Simulation summary

Formula, Space group, Method, Result
Rb3AlCl6, #14, r2SCAN+rVV10, Rb 4p orbital occupancy per atom 6.0; Rb 4p-band center vs. VBM (occupied states) -8.56 eV; Al 3p orbital occupancy per atom 1.5; Cl 3p orbital occupancy per atom 5.6; Cl 3p-band center vs. VBM (occupied states) -1.14 eV
Cs3Nd2HoO6, C2/m, r²SCAN, mh* (18° from c) 2.1 m₀; hole effective mass mh* at 18° from the (100) normal 2.9 m₀; hole effective mass along b 4.1 m₀
ordered Hg0.5Zn0.5O, #122, r²SCAN, imaginary dielectric function ε2 (interband only) at 0.5 eV 6.2; imaginary dielectric function ε2 (interband only) at 0.75 eV 5.1; imaginary dielectric function ε2 (interband only) at 1 eV 4.4; imaginary dielectric function ε2 (interband only) at 1.25 eV 3.7; imaginary dielectric function ε2 (interband only) at 1.5 eV 3.3; imaginary dielectric function ε2 (interband only) at 2 eV 2.8
Ba2AcPaAs4, #10, r2SCAN shifted to the HSE06 gap+SOC, calculated E_onset − Eg 0.32 eV; energy at which direct absorption first reaches 10 per micrometre 1.26 eV; α at 589 nm (direct transitions only) 28 per μm; photovoltaic efficiency limit of a 0.5 μm film from direct optical transitions 10.6 %
Ti3PtC, #167, r²SCAN, average Bader volume per Ti atom 9.7 Å³; average Bader volume per Pt atom 28.7 Å³; average Bader volume per C atom 13.2 Å³
InGaSn, Fmmm, r²SCAN, imaginary dielectric function ε2 (interband only) at 0.5 eV 185; imaginary dielectric function ε2 (interband only) at 0.75 eV 127; imaginary dielectric function ε2 (interband only) at 1 eV 83; imaginary dielectric function ε2 (interband only) at 1.25 eV 61; imaginary dielectric function ε2 (interband only) at 1.5 eV 44; imaginary dielectric function ε2 (interband only) at 2 eV 22
Ba2NiPaO6, Fm-3m, r2SCAN+U, wavelength of the reflectance dip 700 nm; minimum reflectance of the dip 4 %
TiNb4Ir5, #123, r²SCAN, real relative permittivity (n² − k²) at 633 nm 15; imaginary part of the dielectric function at 633 nm 26
Tl5Po2Cl, #140, r2SCAN+rVV10, avg. Bader charge (Tl) 0.39 e; avg. Bader charge (Po) -0.60 e; avg. Bader charge (Cl) -0.75 e
K2LiGaSb2, #72, r2SCAN+rVV10, average volume per atom 29.5 Å3/atom
Ba2LaMnSe5, Cmc21, r2SCAN+rVV10 shifted to the HSE06 gap, calculated E_onset − Eg 0.05 eV; energy at which direct absorption first reaches 10 per micrometre 0.84 eV; α at 589 nm (direct transitions only) 8.8 per μm; photovoltaic efficiency limit of a 0.5 μm film from direct optical transitions 22.8 %
Sc8As3PS4, #166, r²SCAN, enthalpy of formation -1.89 eV/atom
La3IrC4, #12, r²SCAN, "absorption cross section per particle volume (C_abs/V) for a small sphere immersed in water, 400 to 700 nm 20 μm²/μm³; absorption cross section per particle volume (C_abs/V) for a small sphere immersed in water, 700 to 1350 nm 6.8 μm²/μm³"
SrPdAg4, #187, r²SCAN, 4d-projected local density of states at the Fermi level per eV per strontium atom 0.31; 4d-projected local density of states at the Fermi level per eV per palladium atom 0.15; 4d-projected local density of states at the Fermi level per eV per silver atom 0.039
Co2Te2BrCl, #25, r2SCAN+rVV10, density of states at the Fermi level with spin-orbit coupling 0.17 per eV per atom
Ba2Sb3, #71, r2SCAN+rVV10, main component Vzz of the EFG tensor at Ba 4.31 ×10²¹ V/m²; Ba-site field-gradient asymmetry parameter 0.55; Ba quadrupolar coupling constant CQ (absolute value) 24.6 MHz; position of the highest-frequency peak in the barium NQR spectrum 12.9 MHz